Compound & Space group & Method & Result \\
\hline
Fe2Pt9Au & P4/mmm & r2SCAN+SOC & magnetocrystalline anisotropy energy per unit volume -0.62 MJ/m³; E$_{MAE}$ -0.35 meV per magnetic atom; spin magnetization μ₀M 0.65 T \\
Y-Sc-Sn compound YSc$_2$Sn & No. 123 & r²SCAN & 450 nm reflectance 43 %; 550 nm reflectance 46 %; 633 nm reflectance 45 %; 650 nm reflectance 44 % \\